According to r2SCAN, Al₂Mo₃N₆ (space group #193) has a bulk modulus of 286 GPa.

According to r2SCAN, B2 ScRh (space group #221) has a bulk modulus of 151 GPa.